When TaTi₃CN in Amm2, no. 38 is calculated with MACE-MPA-0 (machine-learned potential), the E_form is -0.96 eV atom⁻¹.